{"compound": "AlSiCN", "space_group": "#26", "method": "diffusion Monte Carlo on cohesion (with LDA's fixed nodes, against r²SCAN)", "DMC correction to the cohesive energy [eV per atom]": 0.03}
{"compound": "YMn2Ge2(001) surface", "space_group": "#139", "method": "r²SCAN", "WF [eV]": 3.13}